First-principles data

With PBE, we obtain for BaSrCu₄O₄ (space group I4̄m2, #119) an E_form of -1.37 eV per atom.
With PET-OMat-S (machine-learned potential), we obtain for ScGa₂Al₃N₆ (space group C2/m, #12) an E_form of -0.94 eV per atom.
Calculations on Na₂PtH₄ (space group I4/mmm, #139) with r2SCAN yield an E_form of -0.45 eV per atom.
With PBEsol, we obtain for CuGaW2O8 (space group P2) an E_form of -1.89 eV per atom.
Calculations on a two-dimensional crystal of Sn₂SSe₂Te (space group Pm, #6) (1L) with r²SCAN+D3(BJ) yield an E_form of -0.30 eV per atom.
With vdW-DF-cx, we obtain for antifluorite Li₂Te (remark: doubtful: it includes the strain energy of another functional's geometry) an E_form of -1.04 eV per atom. Measurements on Li2Te (Fm-3m) find a formation enthalpy of -85 kcal/mol (298 K).
Calculations on Mg4ZnCdO6 (space group Pm) with PBEsol yield an E_form of -2.21 eV per atom.
Calculations on a two-dimensional crystal of Sn₂PbGeSe₄ with PET-MAD-S 1.6 (machine-learned potential) yield an E_form of -0.36 eV per atom.